First-principles data

Crystal  Space group  Theory  Result
Pt2Se8TaV  P-1, #2  rVV10  formation energy -0.4 eV/atom
GeO8Ti2Zr  Cm, #8  rSCAN  calculated smallest direct gap 3.267 eV